{"formula": "amorphous In-Ga oxide (In:Ga = 1:1)", "case": "Ga atom (bonded to 4 O; 3.19 Å from the defect) at interstitial H (charge -1; as a hydroxyl; nearest metals Ga at 2.6 Å, In at 2.6 Å, In at 2.6 Å, Ga at 3.1 Å and In at 3.2 Å)", "xc": "HSE06 on r2SCAN geometries", "remark": "such values missed their lab check; a learned potential made the glass; it may ionize in a larger cell; metals trap two of the electrons, and in HSE06 such forms are almost never as stable as charge +1; includes a lasting rearrangement of the glass", "⁷¹Ga QCC (C_Q) [MHz]": -21.7}
{"formula": "amorphous In-Ga-Zn oxide (In:Ga:Zn = 2:1:3)", "case": "Ga atom (bonded to 4 O; 3.99 Å from the defect) at interstitial H (charge -1; as a hydroxyl; nearest metals Zn at 2.5 Å, Zn at 2.5 Å, In at 2.7 Å, Ga at 2.7 Å and Zn at 3.2 Å)", "xc": "LAK on r2SCAN geometries", "remark": "such values missed their lab check; a learned potential made the glass; it may ionize in a larger cell; metals trap two of the electrons, and in HSE06 such forms are almost never as stable as charge +1; the sign means little, as η is near 1", "⁷¹Ga QCC (C_Q) [MHz]": 12.4}
{"formula": "amorphous Ga2O3", "case": "Ga atom (bonded to 4 O; to 5 O without the defect; 2.10 Å from the defect) at an O vacancy (charge +2; the missing O was bonded to 3 Ga; nearest metals Ga at 1.6 Å, Ga at 2.0 Å, Ga at 2.1 Å, Ga at 3.6 Å and Ga at 3.6 Å)", "xc": "HSE06 on r2SCAN geometries", "remark": "such values missed their lab check; a learned potential made the glass; includes a lasting rearrangement of the glass", "⁷¹Ga QCC (C_Q) [MHz]": 13.9}
{"formula": "amorphous 3:2:1 indium-gallium-zinc oxide", "case": "Ga atom (neighbours O at 1.85, 1.88 and 1.89 Å; H at 1.64 Å; nearest metal Zn at 3.03 Å; 1.64 Å from the defect) at an O vacancy holding one H (charge +1; as H on metal; the missing O was bonded to 1 Ga and 3 Zn; nearest metals Ga at 1.8 Å, Zn at 2.1 Å, Zn at 2.4 Å, Zn at 2.5 Å and In at 3.2 Å)", "xc": "r2SCAN meta-GGA", "remark": "such values missed their lab check; a learned potential made the glass", "⁷¹Ga QCC (C_Q) [MHz]": -15.9, "asymmetry parameter η of the electric field gradient tensor": 0.38}
{"formula": "amorphous 1:4:1 indium-gallium-zinc oxide", "case": "Ga atom (bonded to 4 O at 1.83 to 1.96 Å), pristine, quenched model 8", "xc": "HSE06 on r2SCAN geometries", "remark": "such values missed their lab check; a learned potential made the glass", "⁷¹Ga QCC (C_Q) [MHz]": 25.3}
{"formula": "amorphous indium-gallium oxide (1:2 In:Ga)", "case": "Ga atom (bonded to 4 O at 1.83 to 1.95 Å), pristine, quenched model 3", "xc": "r2SCAN meta-GGA", "remark": "such values missed their lab check; a learned potential made the glass", "⁷¹Ga QCC (C_Q) [MHz]": 22.6, "asymmetry parameter η of the electric field gradient tensor": 0.62}
{"formula": "amorphous indium-gallium oxide (1:5 In:Ga)", "case": "Ga atom (bonded to 4 O at 1.81 to 1.88 Å) (the lower in coupling of 2 such), pristine, quenched model 8", "xc": "HSE06 on r2SCAN geometries", "remark": "such values missed their lab check; a learned potential made the glass", "⁷¹Ga QCC (C_Q) [MHz]": 13.9}
{"formula": "amorphous gallium-zinc oxide (2:1 Ga:Zn)", "case": "Ga atom (bonded to 4 O; 3.61 Å from the defect) at an O vacancy holding two H (charge +2; as one H on metal and a hydroxyl; the missing O was bonded to 2 Ga and 2 Zn; nearest metals Ga at 1.7 Å, Ga at 2.3 Å, Zn at 2.4 Å, Zn at 2.5 Å and Ga at 3.5 Å)", "xc": "LAK on r2SCAN geometries", "remark": "such values missed their lab check; a learned potential made the glass", "⁷¹Ga QCC (C_Q) [MHz]": -14.6}
{"formula": "amorphous In-Ga oxide (In:Ga = 3:1)", "case": "Ga atom (bonded to 5 O at 1.88 to 2.04 Å), defect-free, quenched sample 6", "xc": "HSE06 on r2SCAN geometries", "remark": "such values missed their lab check; a learned potential made the glass", "⁷¹Ga QCC (C_Q) [MHz]": 8.7}
{"formula": "a-InGaZnO4 cooled at a rate of 3 × 10¹² K/s", "case": "Ga atom (neighbours O at 1.80, 1.84 and 1.91 Å; H at 1.59 Å; nearest metal Ga at 3.02 Å; 1.59 Å from the defect) at an O vacancy with one H 3.4 Å away (charge -1; as H on metal; the missing O was bonded to 2 Ga and 2 Zn; the metals nearest to the vacant site are Zn at 1.3 Å, Zn at 1.6 Å, Ga at 2.3 Å, In at 2.8 Å and Ga at 3.2 Å)", "xc": "LAK on r2SCAN geometries", "remark": "such values missed their lab check; a learned potential made the glass; it may ionize in a larger cell; metals trap two of the electrons, and in HSE06 such forms are almost never as stable as charge +1", "⁷¹Ga QCC (C_Q) [MHz]": 20.4, "asymmetry parameter η of the electric field gradient tensor": 0.47}
{"formula": "amorphous Ga-Zn oxide (Ga:Zn = 1:5)", "case": "Ga atom (bonded to 4 O; 3.87 Å from the defect) at interstitial H (charge -1; as a hydroxyl; nearest metals Zn at 2.5 Å, Zn at 2.5 Å, Zn at 3.3 Å, Zn at 3.4 Å and Zn at 3.6 Å)", "xc": "HSE06 on r2SCAN geometries", "remark": "such values missed their lab check; a learned potential made the glass; it may ionize in a larger cell; metals trap two of the electrons, and in HSE06 such forms are almost never as stable as charge +1", "⁷¹Ga QCC (C_Q) [MHz]": 11.1}
{"formula": "amorphous 2:3:1 indium-gallium-zinc oxide", "case": "Ga atom (bonded to 5 O; 3.88 Å from the defect) at an O vacancy holding one H (charge +1; as H on metal; the missing O was bonded to 2 In and 2 Ga; nearest metals Ga at 1.9 Å, Ga at 2.2 Å, In at 2.4 Å, In at 2.4 Å and Zn at 3.5 Å)", "xc": "r2SCAN meta-GGA", "remark": "such values missed their lab check; a learned potential made the glass", "⁷¹Ga QCC (C_Q) [MHz]": 19.9, "asymmetry parameter η of the electric field gradient tensor": 0.30}
{"formula": "amorphous gallium-zinc oxide (5:1 Ga:Zn)", "case": "Ga atom (bonded to 5 O at 1.86 to 2.11 Å), pristine, quenched model 5", "xc": "HSE06 on r2SCAN geometries", "remark": "such values missed their lab check; a learned potential made the glass", "⁷¹Ga QCC (C_Q) [MHz]": -17.4}
{"formula": "amorphous 1:3:6 indium-gallium-zinc oxide", "case": "Ga atom (bonded to 4 O; 3.30 Å from the defect) at interstitial H (charge -1; as a hydroxyl; nearest metals Ga at 2.5 Å, Zn at 2.7 Å, Ga at 2.8 Å, Zn at 2.9 Å and In at 2.9 Å)", "xc": "LAK on r2SCAN geometries", "remark": "such values missed their lab check; a learned potential made the glass; metals trap two of the electrons, and in HSE06 such forms are almost never as stable as charge +1; includes a lasting rearrangement of the glass", "⁷¹Ga QCC (C_Q) [MHz]": -15.8}
{"formula": "amorphous gallium-zinc oxide (1:1 Ga:Zn)", "case": "Ga atom (bonded to 4 O; 3.95 Å from the defect) at interstitial H (charge -1; as H on metal; nearest metals Zn at 1.7 Å, Zn at 1.7 Å, Ga at 2.6 Å, Ga at 3.0 Å and Zn at 3.4 Å)", "xc": "HSE06 on r2SCAN geometries", "remark": "such values missed their lab check; a learned potential made the glass; the structure isn't a minimum in HSE06; usually not the lowest form at this charge", "⁷¹Ga QCC (C_Q) [MHz]": 16.7}
{"formula": "amorphous In-Ga oxide (In:Ga = 2:1)", "case": "Ga atom (bonded to 5 O; 3.19 Å from the defect) at interstitial H (charge -1; as a hydroxyl; nearest metals In at 2.4 Å, In at 2.5 Å, In at 2.5 Å, In at 2.9 Å and Ga at 3.2 Å)", "xc": "r2SCAN meta-GGA", "remark": "such values missed their lab check; a learned potential made the glass; it may ionize in a larger cell; metals trap two of the electrons, and in HSE06 such forms are almost never as stable as charge +1; includes a lasting rearrangement of the glass", "⁷¹Ga QCC (C_Q) [MHz]": -13.4, "asymmetry parameter η of the electric field gradient tensor": 0.81}